Calculated properties

PBE run on CaGa2 (P6_3/mmc), (10-10) slab, 7.8 Å film finished: DOS near E_F (about ±0.2 eV) = 0.740 states/eV per atom
MACE-MPA-0 (machine-learned potential) run on W6C5 (C2/m) finished: ΔH_f = 0.1 eV/atom
LDA run on Zr3SnSi4S2O14 (Pm) finished: ΔH_f = -2.9 eV/atom
AM05 run on InGa2PAs2 (Imm2), neutral As_P center, 30-atom cell, from the pure elements (remark: doubtful: it includes the strain energy of another functional's geometry) finished: E_form = 0.1 eV